| crystal | case | method | remark | average magnitude of the ⁶⁷Zn quadrupole coupling constant C_Q over all Zn atoms [MHz] | mean absolute value of C_Q (e²qQ/h) for ⁶⁷Zn in the 17 ZnO4 polyhedra [MHz] | mean absolute value of C_Q (e²qQ/h) for ⁶⁷Zn in the 5 ZnO5 polyhedra [MHz] |
|---|---|---|---|---|---|---|
| amorphous InGaZnO$_{4}$ (a-InGaZnO$_{4}$) | 24 Zn atoms, quenched structure 7, no defects | LAK on r2SCAN geometries | such values missed their lab check; a learned potential made the glass | 21.5 | 22.0 | 20.2 |